Computed values

[r²SCAN+D3(BJ)-ATM] Sn3Si5GeC3 in Cm, (001) plane strained biaxially by -3%: strain-induced change in total energy = 27.80 meV per atom, mean in-plane stress (negative in compression) = -8.514 GPa